DFT results

[DFT (PBE)] monoclinic NiPtW2 [C2/m]: average nearest-neighbor distance at the 12-coordinate W site = 2.758 Å